Calculated properties

Ga8As3Sb5 (P3m1) | LDA (remark: doubtful: it includes the strain energy of another functional's geometry) | formation energy per atom -0.2 eV atom⁻¹
Cs2UI6 (Fm-3m) | PBEsol+SOC | highest spin moment of any atom 1.702 μ_B | maximum on-site orbital magnetic moment (absolute value) 3.353 μ_B
trigonal HfNbS4 (P-3m1), on the lattice of HfNbSe4 | HSE03 | density of states within about 0.4 eV of the Fermi energy 0.344 states/eV per atom
orthorhombic In2GaAlN4 (Amm2), -1% uniaxial strain along [100] | PBEsol | V/N 13 Å³ per atom
orthorhombic Cu6S5Se (C222) | PET-OMat-S (machine-learned potential) (remark: without LO-TO splitting) | maximum zone-center phonon frequency (no LO-TO splitting) 310 cm⁻¹
cubic CoNiAl2 (Fm-3m) | r²SCAN | formation energy per atom -0.6 eV atom⁻¹
rhombohedral SrBi2NbO6 (R3) | AM05 | calculated band gap 0.0 eV
cubic MgLa3O (Pm-3m), -1% uniaxial strain along [001] | r²SCAN | density of states within about 0.2 eV of the Fermi energy 0.720 states/eV per atom | energy difference ΔE with respect to the unstrained lattice 0.767 meV atom⁻¹ | σ_uniaxial (tensile > 0) -0.880 GPa
Ni2AuSn2 (P3m1) | PET-OMat-S (machine-learned potential) | single-crystal elastic constant C44 31.70 GPa | isotropic Poisson ratio (VRH) 0.369 | vL (polycrystal) 3.890 km/s | vt (polycrystal) 1.770 km/s | θD from the mean sound velocity 229.2 K
triclinic C4H4N2O3 (P-1) | PBEsol+D3(BJ) | calculated band gap 2.6 eV
orthorhombic Ta2AsP (Imm2), Imm2 order with 33% unlike pairs | MS-B86bl (remark: doubtful: it includes the strain energy of another functional's geometry) | formation energy per atom -0.7 eV atom⁻¹
PbIn2SnO6 (R-3) | HSE06 | calculated band gap 3.0 eV